| Formula | Case | Method | Remark | Result |
|---|---|---|---|---|
| β-silicon nitride | Ti_Si–Mg_Si complex, N↑ − N↓ equivalent to 1 μB at q = -1 and 0 μB at q = -2 | HSE06 + one-dimensional multiphonon theory | from an extrapolated curve; near or past the s-wave limit, so it only shows fast capture; such values missed their lab check badly, and real capture can be far faster | direct multiphonon capture cross-section at 300 K (hole capture at charge -2) 8.6e-14 cm²; direct multiphonon capture cross-section at 150 K (hole capture at charge -2) 1.6e-13 cm²; direct multiphonon capture cross-section at 450 K (hole capture at charge -2) 6.7e-14 cm²; direct multiphonon capture coefficient at 300 K (hole capture at charge -2) 1e-06 cm³/s; activation energy of the capture cross-section near 300 K (hole capture at charge -2) -0.02 eV |
| wurtzite beryllium oxide | Hᵢ, N↑ − N↓ equivalent to 1 μB at q = 0 and 0 μB at q = -1 | HSE06 + one-dimensional multiphonon theory | one charge is never the lowest (negative U); such values missed their lab check badly, and real capture can be far faster | direct multiphonon capture cross-section at 300 K (electron capture at charge 0) 2.2e-18 cm²; direct multiphonon capture cross-section at 150 K (electron capture at charge 0) 2.5e-18 cm²; direct multiphonon capture cross-section at 450 K (electron capture at charge 0) 3.3e-18 cm²; direct multiphonon capture coefficient at 300 K (electron capture at charge 0) 3.4e-11 cm³/s; activation energy of the capture cross-section near 300 K (electron capture at charge 0) 0.01 eV |